Calculated properties

| Crystal | Space group | Method | Remark | Result |
|---|---|---|---|---|
| Na2Cu(CO3)(SO4) | P21/m | r2SCAN meta-GGA | - | net moment 0.08 μB per atom |
| AgCo2F12 | P-1 | HSE06 hybrid DFT | - | calculated band gap 1.84 eV |
| Zr<sub>5</sub>TaC<sub>6</sub> | C2/m, no. 12 | r2SCAN meta-GGA | - | bulk modulus 248 GPa |
| TaNbMo | Fmm2, no. 42 | r2SCAN meta-GGA | - | mean Bader basin volume (Ta) 17.4 Å³; mean Bader basin volume (Nb) 16.5 Å³; mean Bader basin volume (Mo) 17.6 Å³ |
| Y<sub>2</sub>RhCu | Amm2, no. 38 | r2SCAN meta-GGA | - | interband ε2 (3 eV) 12; interband ε2 (5 eV) 5.4 |
| MnFe<sub>2</sub>F<sub>6</sub> | P4<sub>2</sub>/mnm, no. 136 | r2SCAN+U | - | bulk over shear modulus 3.23; longitudinal sound speed 5.97 km/s; transverse sound speed 2.79 km/s; mean sound speed 3.14 km/s; Debye temperature 403 K; minimum lattice thermal conductivity 1.2 W/(m K) |
| CsAgSe4 | P212121 | r2SCAN+rVV10 | - | nearest neighbours (Se–Se) 2.36 Å; nearest neighbours (Ag–Se) 2.61 Å; nearest neighbours (Cs–Se) 3.60 Å |
| Y<sub>2</sub>Al | P6<sub>3</sub>/mmc, no. 194 | r2SCAN meta-GGA | - | volume 26.7 Å³ per atom |
| Rb<sub>2</sub>AgBr<sub>3</sub> | Pnma, no. 62 | r2SCAN+rVV10 shifted to the HSE06 gap | - | refractive index at 589 nm (along a) 1.78; refractive index at 589 nm (along b) 1.80; refractive index at 589 nm (along c) 1.78 |
| LiBaCeO<sub>3</sub> | Cmcm, no. 63 | r2SCAN+U | - | volume 16.1 Å³ per atom |
| Sr<sub>3</sub>ScZr<sub>2</sub>As<sub>6</sub> | C2/m, no. 12 | r2SCAN+rVV10 | - | absorption of a small sphere in water (400 to 700 nm) 18 μm²/μm³; absorption of a small sphere in water (700 to 1350 nm) 6.5 μm²/μm³ |
| LBO (LiB<sub>3</sub>O<sub>5</sub>) | - | r2SCAN meta-GGA | - | elastic constant (C44) 73.9 GPa; elastic constant (C55) 87.6 GPa; elastic constant (C66) 42.3 GPa |
| Sr4Pt2Au | R-3m | r2SCAN meta-GGA | - | plasma frequency 2.86 eV; rms Fermi velocity 3.75 ×10⁵ m/s; resistivity times mean free path 24.5 ×10⁻¹⁶ Ω m²; lowest plasma frequency 2.83 eV; highest plasma frequency 2.91 eV; resistivity times mean free path along best axis 22.9 ×10⁻¹⁶ Ω m² |
| Y<sub>2</sub>Rh<sub>3</sub>Ga<sub>9</sub> | Cmcm, no. 63 | r2SCAN meta-GGA | - | energy of formation -0.77 eV per atom |
| MnAu<sub>3</sub> | P4/mmm, no. 123 | r2SCAN meta-GGA | - | interband ε2 (0.5 eV) 83; interband ε2 (0.75 eV) 38; interband ε2 (1 eV) 36; interband ε2 (1.25 eV) 31; interband ε2 (1.5 eV) 19; interband ε2 (2 eV) 13 |
| Ba<sub>2</sub>Pd<sub>6</sub>GaSi | C2/m, no. 12 | r2SCAN meta-GGA | - | permittivity at 633 nm (ε1) 3.4; permittivity at 633 nm (ε2) 17 |
| ZrCoRuAl | F-43m, no. 216 | r2SCAN meta-GGA | - | nearest neighbours (Co–Al) 2.66 Å; nearest neighbours (Ru–Al) 2.66 Å; nearest neighbours (Zr–Co) 2.66 Å |
| Na2WMoO6 | P21/c | HSE06 hybrid DFT | - | sizes of the largest moments within atomic spheres (Mo) 0.98 μB |
| TlBiPa2O8 | I-4 | r2SCAN meta-GGA | - | mean Bader charge (Tl) 1.68 e; mean Bader charge (Bi) 2.07 e; mean Bader charge (Pa) 3.00 e; mean Bader charge (O) -1.22 e |
| Sr<sub>3</sub>Pd<sub>3</sub>Cu<sub>2</sub> | Cmcm, no. 63 | r2SCAN meta-GGA | - | electrons per atom (filled shells, Pd 4d) 9.7; band centre from the Fermi level (filled shells, Pd 4d) -2.64 eV; electrons per atom (filled shells, Cu 3d) 9.8; band centre from the Fermi level (filled shells, Cu 3d) -2.49 eV |
| Ba<sub>5</sub>Co<sub>4</sub>MnO<sub>14</sub> | P2<sub>1</sub>, no. 4 | r2SCAN+U shifted to the HSE06 gap | - | refractive index at 589 nm (nearly perpendicular to the bc plane) 2.43; refractive index at 589 nm (along b) 2.56; refractive index at 589 nm (at 9° from c) 2.63 |
| BaAu<sub>3</sub>Al<sub>4</sub> | P4/mmm, no. 123 | r2SCAN meta-GGA | - | mean Bader charge (Ba) 1.29 e; mean Bader charge (Au) -2.67 e; mean Bader charge (Al) 1.68 e |
| Cs<sub>3</sub>RbAu | Cmcm, no. 63 | r2SCAN+rVV10 | - | mean Bader charge (Cs) 0.45 e; mean Bader charge (Rb) -0.28 e; mean Bader charge (Au) -1.08 e |
| Mg<sub>2</sub>Rh<sub>3</sub>Sb<sub>2</sub> | R3m, no. 160 | r2SCAN meta-GGA | - | shear modulus 68.4 GPa; Young's modulus 175 GPa; Poisson ratio 0.28; density 8.23 g/cm³; hydrostatic bulk modulus 132 GPa; universal anisotropy index 0.02 |
| KCrF<sub>3</sub> | I4/mcm, no. 140 | r2SCAN+U | - | mean spins with what they induce (Cr) 4 μB |
| Ti2VNi | P4/mmm | r2SCAN meta-GGA | - | volume 14.4 Å³ per atom |
| Tl<sub>2</sub>NbSCl<sub>5</sub> | I4mm, no. 107 | r2SCAN+rVV10 | - | energy above hull 0.0 meV/atom; cohesive energy 3.73 eV/atom; density 5.02 g/cm³; formation energy with spin-orbit coupling -1.338 eV/atom |
| Ti<sub>6</sub>FeIn<sub>2</sub> | Amm2, no. 38 | r2SCAN meta-GGA | - | nearest neighbours (Ti–Fe) 2.42 Å; nearest neighbours (Ti–Ti) 2.84 Å; nearest neighbours (Ti–In) 2.89 Å |
| Ni<sub>12</sub>GaB<sub>5</sub> | Immm, no. 71 | r2SCAN meta-GGA | - | electrons per atom (filled shells, Ni 3d) 8.8; band centre from the Fermi level (filled shells, Ni 3d) -2.34 eV; electrons per atom (filled shells, Ga 4s) 1.3; band centre from the Fermi level (filled shells, Ga 4s) -8.23 eV; electrons per atom (filled shells, Ga 4p) 2.6; band centre from the Fermi level (filled shells, Ga 4p) -4.50 eV |
| Ho<sub>4</sub>RhIn | F-43m, no. 216 | r2SCAN meta-GGA | - | mean Bader basin volume (Ho) 22.0 Å³; mean Bader basin volume (Rh) 31.8 Å³; mean Bader basin volume (In) 34.1 Å³ |
| NbV<sub>8</sub>Al<sub>2</sub> | C2/m, no. 12 | r2SCAN meta-GGA | metallic, and in good metals electrons carry most of the heat | bulk over shear modulus 2.13; longitudinal sound speed 5.87 km/s; transverse sound speed 3.16 km/s; mean sound speed 3.52 km/s; Debye temperature 431 K; minimum lattice thermal conductivity 1.1 W/(m K) |
| KOsH2Br8 | P-1 | r2SCAN+rVV10 | - | mean spins with what they induce (Os) 3 μB |